Calculated properties

When MoGa5 (space group R-3c, No. 167) is calculated with r2SCAN meta-GGA, the wavelength (dip in reflectance) is 580 nm and the reflectance (dip in reflectance) is 52 %.